Computed values

With r2SCAN + one-dimensional multiphonon theory with HSE06 coupling, we obtain for Mg(Si) in β-silicon carbide (net spin 2 μB at charge 0 and 1 μB at charge -1) (remark: from an extrapolated curve; other routes probably dominate; such values missed their lab check badly, and real capture can be far faster) a σp (direct multiphonon, 300 K, q = -1) of 6.3e-15 cm². Calculations on the reaction Hf* + 4 F* + HNMe2(g) → Hf vacancy + HfF3(NMe2)(g) + HF(g) at a top Hf atom (originally bonded to 6 F; already out on the surface, 6.3 Å from its lattice site) on surface-fluorinated monoclinic HfO2(-111) (F coverage: 18.3 atoms/nm²) (in a rebuilt form of the surface, 1.31 nm² cell) with rev-vdW-DF2//r2SCAN+rVV10 (remark: r2SCAN+rVV10 missed its lab check on which materials etch; the surface has many rebuilt forms, and lower ones may exist; the surface is metastable, as it has a lower form) yield a ΔE_rxn per atom removed (overall reaction) of 3.07 eV. With r2SCAN+rVV10//rev-vdW-DF2, we obtain for Al(CH3)2Cl* → Al(CH3)Cl* + CH3* on the (110) face of IrAl, Al/Ir-terminated, with 2.9 PF3 nm⁻² preadsorbed (1.02 nm² cell) (remark: the same calculation in rev-vdW-DF2 missed its lab check on clean surfaces' barriers; a bond is so stretched that an adsorbate may be little more than its pieces; it may split as it lands; the saddle has no imaginary mode on a rigid slab) an activation energy from the adsorbed reactant of 0.15 eV. Calculations on gaseous Zr(iPr)(OMe)3 (name: isopropyltrimethoxozirconium) with binary-encounter-Bethe (BEB) theory on G0W0 levels//ωB97X-D3(BJ) (remark: not checked against measurements) yield a total electron-impact ionization cross section at 70 eV of 29.3 Å², a total electron-impact ionization cross section at 100 eV of 28.7 Å², a total electron-impact ionization cross section at 200 eV of 23.1 Å², a total electron-impact ionization cross section at 500 eV of 13.7 Å² and a total electron-impact ionization cross section at 1000 eV of 8.32 Å². With r2SCAN-D4//ωB97X-D3(BJ), we obtain for the pre-reactive complex for the protonolysis reaction Ta(CH3)3Cl2 + HBr → Ta(CH3)2BrCl2 + CH4 in the gas phase (singlet) (remark: not checked against measurements) an enthalpy relative to the separated reactants at 298 K of -9.8 kJ/mol. Calculations on a nearest-neighbor Hf(Si)–Al(Si) pair in low quartz (silica) (charge 0, spin 1/2, about C1 symmetry, nucleus: Hf with 4 O at 1.90 to 2.01 Å, part of the defect, 2.01 Å from the atom with the most spin) with HSE06 (remark: HSE06, which gave the structure, may spread the hole too far; the isotropic part lacks core polarization) yield a principal component of A(¹⁷⁷Hf) with the smallest absolute value of -8.60 MHz, a principal component of A(¹⁷⁷Hf) with the second-largest magnitude of -24.1 MHz and a ¹⁷⁷Hf A-tensor eigenvalue of largest magnitude of -25.1 MHz. With r2SCAN+rVV10, we obtain for the reaction HfH3* + F* → Hf vacancy + HfH3F(g) at a top Hf atom (originally bonded to 6 F) on amorphous HfOF2 (1.39 nm² cell) (remark: not checked against measurements; one site of one small amorphous model) an E_des(etch product) of 4.11 eV. Calculations on Fe(Ge) in diamond-cubic germanium in Fd-3m (at the measured lattice, charge -2, spin 2, about D2d symmetry, nucleus: Ge with 4 Ge at 2.43 to 2.46 Å, 4.01 Å from the atom with the most spin, mean of 4 alike) with HSE06 (remark: the isotropic part lacks core polarization) yield an a_iso(⁷³Ge) of -1.71 MHz and a uniaxial part (A∥ − A_iso)/2 of the Ge-73 hyperfine tensor of -0.07 MHz. Calculations on an O atom (neighbours Ga at 1.96 Å (which has 4 O), In at 2.22 Å (5 O), In at 2.27 Å (5 O), In at 2.30 Å (6 O); 2.42 Å from the defect) at an O vacancy (charge +2; the missing O was bonded to 4 In; nearest metals In at 2.2 Å, In at 2.4 Å, In at 2.6 Å, Ga at 2.7 Å and In at 2.8 Å) in amorphous In-Ga-Zn-O (In:Ga:Zn = 2:3:1) with r2SCAN (remark: such values missed their lab check; a learned potential made the glass) yield a ¹⁷O QCC (C_Q) of 3.13 MHz and an EFG asymmetry parameter η of 0.60. With r2SCAN molecular dynamics, we obtain for the recoil ejection of NH4 from the surface of aminated monoclinic HfO2(001), with 3.8 bridging NH2 and 3.8 bridging OH per nm², then modified (added HCl: 5.7 per nm²) (kick along the outward normal to the group NH4 as a whole, which has no covalent bonds to the surface and whose N lies 0.54 Å below the highest atom, 1.06 nm² cell at 0 K, one trajectory after a recoil of 1.122 eV, the departing fragment being the kicked atoms with any ligands that hung on them, less any that have broken away) (remark: may be off, as the trajectory didn't conserve energy well) a normal kinetic energy of the departing fragment at 175.3 fs of 0.09 eV. Calculations on (Mg, Ti) co-doped layered hexagonal AlN with 16.7% Mg and 16.7% Ti on the cation sites, layers held flat (clamped to the wurtzite phase's (0001) plane at 0% biaxial strain, one quasi-random Al32Mg8Ti8N48 cell) with r2SCAN+rVV10 yield an effective coordination number around N of 3.7 and a mean bond length of nitrogen atoms of 1.872 Å. With LC-ωPBE-D3(BJ)/SMD//B3LYP-D4 with no outer waters, we obtain for the displacement of 3 H2O from [Zn(H2O)6]²⁺(aq) by C4H13N3(aq) to form [Zn(C4H13N3)(H2O)3]²⁺(aq) (ligand, in any protonation state: diethylenetriamine) (remark: the same calculation in ωB97M-V/SMD missed its lab check; the method's mean absolute error on like measurements is 10.4 log units) a log stability constant (log₁₀ K) at 25 °C of 21.5. Calculations on the transition state of the gas-phase protolysis Sn(OH)3Cl + H2O → Sn(OH)4 + HCl (singlet path) with ωB97X-D3(BJ) yield an interatomic distance R(Sn-Cl) of the cleaving bond of 3.07 Å, a MBO(Sn–Cl) for the breaking bond of 0.27, an interatomic distance R(H-O) of the cleaving bond of 1.30 Å, a MBO(H–O) for the breaking bond of 0.32, a r_Sn–O (forming bond) of 2.03 Å and a Mayer's bond order for the nascent tin-oxygen bond of 0.70. Calculations on an In atom (bonded to 6 O at 2.05 to 2.51 Å) in amorphous In-Ga-O with In:Ga = 1:2 (defect-free, quenched sample 3) with r2SCAN with semicore states (remark: such values missed their lab check, which had only other elements; a learned potential made the glass) yield a quadrupole coupling constant C_Q of ¹¹⁵In of 369 MHz. Calculations on H at an interstitial site in amorphous In-La oxide (In:La = 5:1 at. ratio) (mean over sites) with DD-PBE0 (remark: a learned potential made the glass; not checked against measurements; some of its traps are shallow in r2SCAN, and may ionise in a larger cell) yield a (1+/1−) charge transition level below the CBM of -0.34 eV and a (+1/-1) charge transition level below the conduction band minimum, after any downhill hop in each charge state of -0.34 eV. With RPBE//rev-vdW-DF2, we obtain for Ni(CH3C(CH2)CH3)Cl adsorbed on Al-terminated Ni2Al3(10-11) (remark: the same calculation in rev-vdW-DF2 missed its lab check; some starts fell apart, so it may be short-lived) a formation energy relative to Ni(s), CH4(g), HCl(g) and H2(g) of 1.25 eV. With r2SCAN ΔSCF on HSE06 geometries, we obtain for an O atom (bonded to 2 Si at 1.61 to 1.62 Å with an angle of 156°; 3.1 Å from the defect's centre; 2.0 Å into the amorphous SiO2 from the interface at the C face (000-1) of 4H-SiC) at a C dangling bond (backed by three Si) with P in place of the C (charge 0; 0.3 Å into the 4H-SiC from the interface at the C face (000-1) of 4H-SiC) in a stack of SiO2 on polar 4H-SiC surfaces (remark: atoms' shifts narrowly missed their lab check; one small model of the interface) an O 1s binding energy shift relative to the average inside the defect-free amorphous SiO2 of -0.39 eV. Calculations on a surface Cl atom (bonded to Al of the adsorbate; 3.0 Å above the adsorbate-free surface's top heavy atom) beside reacted AlMe2(OiPr) (split into C4H10AlClO (with Cl from the slab, with no bond to the surface) and CH3 (on Si)) on Cl-terminated Si(111) (one Cl per top-layer Si atom) (coverage 0.87 per nm²) with r2SCAN ΔSCF on r2SCAN+rVV10 geometries (remark: its lab check passed, but had no case like this; other products may be lower) yield a BE(Cl 2p3/2) relative to E_vac of the surface prior to adsorption (single-line experimental calibration) of 204.45 eV. With r2SCAN+rVV10, we obtain for an adsorbed Zn monomer on Ru(0001) with a complete H adlayer occupying the threefold fcc sites (unreacted with the surface) (remark: this method missed its lab check) an adatom binding energy Eb, free-atom reference (positive = bound) of 0.70 eV. With LAK on r2SCAN geometries, we obtain for Si-doped InN (P63mc, 2.78% of In sites substituted, 8.9×10²⁰ cm⁻³) (periodic array of neutral dopants, at the undoped r2SCAN lattice, no spin-orbit coupling) (remark: not checked against measurements) a Fermi-surface band velocity as a fraction of the undoped band's, corrected for folding by the dopant superlattice of 0.99, a spectral weight of the unfolded band at the Fermi surface of 95 %, a Si contribution to the band at the Fermi level of 0.7 % and a contribution of the replaced host atom to the band at the Fermi surface before doping of 1.1 %. Calculations on Ir on Ti's site in rutile TiO2 in P42/mnm (charge +2, spin 3/2, about D2h symmetry, nucleus: O with 3 Ti at 1.93 to 2.00 Å, 4.56 Å from the atom with the most spin, mean of 8 alike) with r2SCAN on HSE06 geometries yield a N↑ − N↓ in the atom's Voronoi cell of 0.006 electrons. With HISS, we obtain for an O vacancy with 2 N in place of 2 O beside it near the interface of amorphous Al2O3 on amorphous InGa3Zn2O8 (0.3 Å into the amorphous InGa3Zn2O8 from interface 1) (remark: one site in one model; includes a wider rearrangement of the stack; a lower structure may be missing; involves a charge at which two N have bonded as N2 or its anion; the defect moves or rebonds away from this site; an unsure charge correction; not checked against measurements) an E_pass (N2 and O2 molecular references, < 0 if exothermic) at EF = E_midgap of amorphous InGa3Zn2O8 of 6.87 eV. Calculations on an In atom (bonded to 6 O at 2.10 to 2.57 Å) in amorphous In-Ga-Zn oxide (In:Ga:Zn = 3:2:1) (defect-free, quenched sample 8) with r2SCAN with semicore states (remark: such values missed their lab check, which had only other elements; a learned potential made the glass) yield a quadrupole coupling constant C_Q of ¹¹⁵In of 296 MHz. With r2SCAN, we obtain for a Ga atom (bonded to 4 O; 3.03 Å from the defect) at interstitial H (charge -1; as a hydroxyl; nearest metals Ga at 2.5 Å, Ga at 2.6 Å, Ga at 2.8 Å, Ga at 3.0 Å and Ga at 3.2 Å) in amorphous In-Ga-O with In:Ga = 1:5 (remark: not checked against measurements; a learned potential made the glass; metals trap two of the electrons, and in HSE06 such forms are almost never as stable as charge +1; includes a lasting rearrangement of the glass; without the cell's charged background, about 0.2 eV higher per unit of positive charge; with the core hole its sign may differ) an initial-state contribution to the Ga 1s binding energy shift from the average over Ga atoms in the defect-free film of -0.48 eV and an initial-state ΔBE(Ga 1s) vs. the same atom without the defect of -0.19 eV. With HSE06 on r2SCAN+rVV10 geometries, we obtain for HfSSe(Se-Hf-S)/HfSe2 in AbC BcA stacking, HfSSe on top and its atoms listed from the bottom (sites lettered from the bottom, anions in capitals, strained to a common lattice) (remark: not checked against measurements) an energy of the valence band top at the Gamma point measured from the vacuum level above of -5.935 eV, a VBM weight on layer 1 from the bottom of 99 %, a VBM weight on layer 2 from the bottom of 1 %, a CBM at M vs. vacuum (top surface) of -4.849 eV, a layer 1 character of the conduction-band minimum (bottom layer = 1) of 55 % and a layer 2 character of the conduction-band minimum (bottom layer = 1) of 45 %. Calculations on diffusion of the pair of substitutional Ge and a vacancy on Al sites along the coincidence interface of Al3Sc(111) with O-terminated α-quartz SiO2(0001) (matched at 3:4 surface cells, rotated by 30°, SiO2 strained by 1.7% and 1.7%) with RPBE (remark: the same calculation in r2SCAN missed its lab check; an idealized interface; a lower structure may exist) yield a defect segregation energy with respect to bulk Al3Sc (negative = bound) of -2.17 eV. With DD-PBE0 on HSE06 geometries, we obtain for a nearest-neighbor Zn(Ga)–N(O) pair in β-gallium oxide (charge +2, spin 1, on the Ga site with 4 O at a mean 1.84 Å and the O site with 3 Ga at a mean 1.91 Å, about C1 symmetry, nucleus: O with 2 Ga at 1.81 to 1.89 Å and 1 Zn at 1.86 Å, 2.96 Å from the atom with the most spin) (remark: the ground state is unsure) a Fermi contact hyperfine coupling a_iso of ¹⁷O of -4.88 MHz, an electron–nuclear dipolar coupling constant T for ¹⁷O (A∥ = A_iso + 2T) of -2.23 MHz, a quadrupolar coupling constant χ of oxygen-17 of 6.18 MHz and a N↑ − N↓ in the atom's Voronoi cell of 0.022 electrons. Calculations on the reaction Ti(N(CH3)2)2Cl2* → Ti(CH3NCH2)(N(CH3)2)Cl2* + H* on Si-terminated C54-TiSi2(111) precovered with 5.1 I per nm² (1.36 nm² cell) with rev-vdW-DF2 (remark: this method missed its lab check on clean surfaces' barriers; it binds differently on the clean surface) yield a ΔETS relative to the clean surface (gas-phase reference for both) of 1.12 eV. Calculations on solid Fe(C10H14O2)(CO)3 (C10H14O2 has SMILES CC(=O)OC1=CC(C)(C)CC=C1) (molecular crystal, space group P-1, 2 formula units per primitive cell) with PBE0-D4//rev-vdW-DF2 (remark: the same calculation in rev-vdW-DF2 missed its lab check on differences between like compounds; melting and decomposition are ignored; this method overstates metal-organics' vapor pressures, on average over tenfold) yield a base-10 logarithm of the vapor pressure in Pa at 25 °C of 1.9, a base-10 logarithm of the vapor pressure in Pa at 75 °C of 4.0, a base-10 logarithm of the vapor pressure in Pa at 125 °C of 5.6 and a sublimation temperature at 1 Torr vapor pressure of 304 K. Calculations on η2-CuAl(001) (Al/Cu-terminated, axes b < c < a) with an adlayer of F atoms (1.23 nm² cell) with optB88-vdW//rev-vdW-DF2 (remark: not checked against measurements; the surface itself rearranges; at best metastable in rev-vdW-DF2; may be far too high, as forms that rebuild the surface were set aside) yield an average formation energy per adsorbate at a coverage of 10.6 nm⁻², relative to gas-phase F2 of -4.44 eV and an average formation energy per adsorbate at a coverage of 13.0 nm⁻², relative to gas-phase F2 of -4.34 eV. Calculations on an O atom (bonded to 2 In, 1 Ga and 1 Zn; 3.37 Å from the defect) at an O vacancy with one H 4.3 Å away (charge +1; as H on metal; the missing O was bonded to 2 In and 1 Ga; the metals nearest to the vacant site are Ga at 1.9 Å, In at 2.4 Å, In at 2.9 Å, Zn at 3.3 Å and Zn at 4.0 Å) in amorphous InGaZnO4 with a low mass density of 4.75 g cm⁻³ with HSE06 on r2SCAN geometries (remark: such values missed their lab check; a learned potential made the glass; the sign means little, as η is near 1) yield a ¹⁷O QCC (C_Q) of 0.84 MHz. With r2SCAN ΔSCF, we obtain for the metal atom (of those within 4 Å) whose 1s level changes most at an O vacancy (charge +2) in amorphous In-Ga-Zn-O (In:Ga:Zn = 1:1:4) (remark: not checked against measurements; a learned potential made the glass; without the cell's charged background, about 0.2 eV higher per unit of positive charge; some sites include a lasting rearrangement of the glass) an avg. ΔBE(Zn 2p) (13 sites bonded to 3 O, vs. mean Zn BE of the defect-free film) of 0.80 eV.